Simulation summary

Crystal  System  Functional  Remark  Result
shorted PbTiO$_{3}$-based FeCAP (P4mm phase, (001) orientation) with Pt(001) electrodes  17 cation planes, terminated by PbO, fcc Pt lattice-matched to the film, abrupt interfaces, single-domain polarization, all outermost cations at the top interface substituted by Ba  TASK on r2SCAN+rVV10 geometries  not checked against measurements; carriers spilled into the film in r2SCAN+rVV10, so barriers and fields reflect a pinned band edge, not the interface  ferroelectric modulation of the two-interface mean electron barrier (P↑ minus P↓) -0.79 eV
polar Pca2_1 Hf$_{0.5}$Zr$_{0.5}$O$_{2}$(001) slab between the Ti faces of two TiN(111) electrodes shorted together  8 cation planes thick, ordered alloy, rock-salt TiN strained to fit the film, single domain, polarization counted from cubic fluorite, with Si in place of all the outermost cations at its top interface  r2SCAN+rVV10  not checked against measurements; an interface reacted  ferroelectric modulation of the two-interface mean electron barrier (P↑ minus P↓) -0.31 eV; E$_{up}$ − E$_{down}$ per unit area -0.03 J m-2; first-order estimate of the voltage applied to the top electrode for equal stability of both polarities 0.04 V
wurtzite AlN(0001) capacitor with Ru(0001) electrodes under short-circuit boundary conditions  8 cation planes thick, hcp Ru strained to fit the film, abrupt single-domain model, with 1/3 H added for each outermost cation at its top interface  PBEsol on r2SCAN+rVV10 geometries  not checked against measurements; sensitive to the k-mesh  ferroelectric modulation of the two-interface mean electron barrier (P↑ minus P↓) -0.09 eV
capacitor at V = 0 (film: wurtzite Al$_{0.67}$Sc$_{0.33}$N (0001), both electrodes: TiN (111) with Ti termination)  8 cation planes thick, ordered alloy with zigzag chains of the rarer cation, rock-salt TiN strained to fit the film, abrupt single-domain model, with Sc in place of all the outermost cations at its top interface  PBEsol on r2SCAN+rVV10 geometries  not checked against measurements; the electrode is strained by up to 5.6%; carriers spilled into the film in r2SCAN+rVV10, so barriers and fields reflect a pinned band edge, not the interface  ferroelectric modulation of the two-interface mean electron barrier (P↑ minus P↓) 0.27 eV
polar Pca2_1 Hf$_{0.5}$Zr$_{0.5}$O$_{2}$(111) slab between the (0001) faces of two ruthenium electrodes shorted together  6 cation planes thick, ordered alloy, hcp Ru strained to fit the film, abrupt single-domain model, polarization counted from cubic fluorite, with W in place of the metal of the electrode's first plane at its top interface  RPBE on r2SCAN+rVV10 geometries  not checked against measurements  ferroelectric modulation of the two-interface mean electron barrier (P↑ minus P↓) -0.26 eV; E$_{up}$ − E$_{down}$ per unit area 0.10 J m-2
shorted PbZr$_{0.5}$Ti$_{0.5}$O$_{3}$-based FeCAP (P4mm phase, (001) orientation) with Ir(001) electrodes  16 cation planes thick, ending in (Zr,Ti)O2 below and PbO above, ordered alloy, fcc Ir strained to fit the film, abrupt single-domain model  LDA on r2SCAN+rVV10 geometries  not checked against measurements; a band edge is near the Fermi level in r2SCAN+rVV10, so carriers may spill into the film  ferroelectric modulation of the two-interface mean electron barrier (P↑ minus P↓) 0.39 eV
polar orthorhombic Hf$_{0.5}$Zr$_{0.5}$O$_{2}$(111) thin film (space group Pca2_1) with iridium (111) top and bottom electrodes shorted together  6 cation planes thick, ordered alloy, fcc Ir strained to fit the film, abrupt single-domain model, polarization counted from cubic fluorite, with 1 O removed for each outermost cation at its top interface  RPBE on r2SCAN+rVV10 geometries  not checked against measurements  ferroelectric modulation of the two-interface mean electron barrier (P↑ minus P↓) -0.22 eV; E$_{up}$ − E$_{down}$ per unit area 0.33 J m-2
polar Pca2_1 Hf$_{0.5}$Zr$_{0.5}$O$_{2}$(001) slab between the O faces of two RuO$_{2}$(100) electrodes shorted together  8 cation planes thick, ordered alloy, rutile RuO2 strained to fit the film, abrupt single-domain model, polarization counted from cubic fluorite, with 1/2 O added and 1/2 H added for each outermost cation at its top interface  LDA on r2SCAN+rVV10 geometries  not checked against measurements; sensitive to spin  ferroelectric modulation of the two-interface mean electron barrier (P↑ minus P↓) 0.70 eV
RuAl(110)/Pca2_1-Hf$_{0.5}$Zr$_{0.5}$O$_{2}$(001)/RuAl(110) heterostructure under short-circuit boundary conditions  8 cation planes thick, ordered alloy, CsCl-type RuAl strained to fit the film, abrupt single-domain model, polarization counted from cubic fluorite, with 1/2 O removed and 1/2 F added for each outermost cation at its top interface  TASK on r2SCAN+rVV10 geometries  not checked against measurements  ferroelectric modulation of the two-interface mean electron barrier (P↑ minus P↓) 0.41 eV
shorted capacitor of wurtzite Al0.67Sc0.33N (0001) on Pt(111) and under Ti(0001)  8 cation planes thick, ordered alloy with zigzag chains of the rarer cation, fcc Pt and hcp Ti strained to fit the film, single domain  RPBE on r2SCAN+rVV10 geometries  not checked against measurements; an electrode reconstructed; an interface reacted  ferroelectric modulation of the two-interface mean electron barrier (P↑ minus P↓) -0.50 eV; E$_{up}$ − E$_{down}$ per unit area 2.66 J m-2
a shorted capacitor of wurtzite Al0.67Sc0.33N (0001) between Pt(111) electrodes  8 cation planes thick, ordered alloy with zigzag chains of the rarer cation, fcc Pt strained to fit the film, abrupt single-domain model, with Ru in place of the metal of the electrode's first plane at its top interface  PBEsol on r2SCAN+rVV10 geometries  not checked against measurements; an electrode reconstructed  ferroelectric modulation of the two-interface mean electron barrier (P↑ minus P↓) -0.09 eV; E$_{up}$ − E$_{down}$ per unit area 1.36 J m-2
polar Pca2_1 Hf$_{0.5}$Zr$_{0.5}$O$_{2}$(001) slab between the Ta faces of two TaN(111) electrodes shorted together  8 cation planes thick, ordered alloy, rock-salt TaN strained to fit the film, abrupt single-domain model, polarization counted from cubic fluorite, with 1/2 O removed and 1/2 F added for each outermost cation at its top interface  LDA on r2SCAN+rVV10 geometries  not checked against measurements; an electrode reconstructed  ferroelectric modulation of the two-interface mean electron barrier (P↑ minus P↓) -0.25 eV; E$_{up}$ − E$_{down}$ per unit area -0.20 J m-2
shorted PbZr$_{0.5}$Ti$_{0.5}$O$_{3}$-based FeCAP (P4mm phase, (001) orientation) with Pt(001) electrodes  16 cation planes thick, ending in (Zr,Ti)O2 below and PbO above, ordered alloy, fcc Pt strained to fit the film, abrupt single-domain model  r2SCAN+rVV10  not checked against measurements  ferroelectric modulation of the two-interface mean electron barrier (P↑ minus P↓) -0.13 eV; E$_{up}$ − E$_{down}$ per unit area -0.71 J m-2; first-order estimate of the voltage applied to the top electrode for equal stability of both polarities 0.45 V
polar orthorhombic Hf$_{0.5}$Zr$_{0.5}$O$_{2}$(111) thin film (space group Pca2_1) with rhodium (111) top and bottom electrodes shorted together  6 cation planes thick, ordered alloy, fcc Rh strained to fit the film, abrupt single-domain model, polarization counted from cubic fluorite, with 1/2 O added for each outermost cation at its top interface  RPBE on r2SCAN+rVV10 geometries  not checked against measurements  ferroelectric modulation of the two-interface mean electron barrier (P↑ minus P↓) 0.08 eV; E$_{up}$ − E$_{down}$ per unit area -0.38 J m-2